crystal	space group	system	functional	remark	result
ordinary Si-Si bond near the interface between SiO2 and Si(001) (model 2)	-	1.9 Å into the Si from interface 1, at a site bonded to 2 O + 2 Si, Fermi level at the VBM of Si	HSE	one site in one model; not checked against measurements	ΔE_f for charge +2 relative to the neutral site as built 1.50 eV; ΔE_f for charge +1 relative to the neutral site as built 1.34 eV; ΔE_f for charge 0 relative to the neutral site as built 0.00 eV
gas-phase dissociative ionization e⁻ + Al(OEt)3 → Al(OEt)2⁺ (rearranged) + OEt + 2 e⁻	-	-	B2GP-PLYP-D3(BJ)//ωB97X-D3(BJ)	not checked against measurements; a structure keeps a stray imaginary mode	thermochemical reaction threshold ΔE(0 K) 11.56 eV
Te:Hf0.5Zr0.5O2 in the antipolar Pbca phase, 6.25 cation% Te	-	no applied stress, one SQS realization with cell contents Hf15Zr15Te2O64	r²SCAN+rVV10	-	CN_eff(O) 3.4; mean bond distance of O to its bonded neighbours 2.140 angstrom
rhodium monosilicide	Pnma	randomly located silicon vacancy defects (V_Si), concentration 12% on the silicon sublattice, 6.0 per 100 sites overall	GGA-PBEsol	a cell changed shape, which a film might not allow	volumetric mass density 8.13 g/cc; volume dilatation referred to a perfect lattice of as many sites (uncertain by no less than 0.5 percentage points) -3.5 %